| Crystal | Symmetry | System | Theory | Result | measured |
|---|---|---|---|---|---|
| tetragonal CaMgTe2Se8 | I-4, #82 | - | GGA-PBEsol | crystallographic density Dx 5.147 g cm⁻³; mean NN distance 2.699 Å; unit-cell parameter a 6.296 Å; c-axis length 15.48 Å; average distance from the Te site to its 4 nearest neighbors 2.705 Å | - |
| trigonal Al4TeSeS2 | P3m1, #156 | - | PBE+D3(BJ) | crystallographic density Dx 3.231 g cm⁻³; mean NN distance 2.440 Å; unit-cell parameter a 3.726 Å; c-axis length 32.37 Å; average distance from the Al site to its 4 nearest neighbors 2.474 Å | - |
| ZrGe3O8 | P2/c | P2/c order with 50% unlike pairs | GGA-PBEsol | crystallographic density Dx 5.275 g cm⁻³; mean NN distance 1.911 Å; unit-cell parameter a 5.360 Å; b 10.76 Å; c-axis length 5.483 Å; lattice parameter β (conventional cell) 119.5 degrees | - |
| trigonal Ta2W2CN3 | P3m1, #156 | - | GGA-PBE | crystallographic density Dx 15.40 g cm⁻³; mean NN distance 2.180 Å; unit-cell parameter a 2.949 Å; c-axis length 11.21 Å; average distance from the W site to its 6 nearest neighbors 2.180 Å | - |
| monoclinic LiAgMn2O4 | P2/m, #10 | spins alternating (100) planes | GGA-PBE | crystallographic density Dx 5.354 g cm⁻³; mean NN distance 2.003 Å | - |
| VNbO4 | Cmmm | spins alternating (110) planes | GGA-PBEsol | crystallographic density Dx 5.346 g cm⁻³; mean NN distance 1.971 Å | - |
| B2 NbRu | Pm-3m, #221 | - | GGA-PBEsol | crystallographic density Dx 10.44 g cm⁻³; mean NN distance 2.716 Å; unit-cell parameter a 3.137 Å; closest interatomic contact involving ruthenium 2.716 Å | a = 3.176 Å (β austenite, B2, high-temperature phase) |
| cubic Ti6IrAu | Pm-3, #200 | -1.5% uniaxial strain along [001] | GGA-PBEsol | crystallographic density Dx 9.040 g cm⁻³; mean NN distance 2.534 Å; minimum first-shell distance around Ti 2.422 Å; maximum first-shell bond length around titanium 3.068 Å; mean transverse normal strain 0.501 % | - |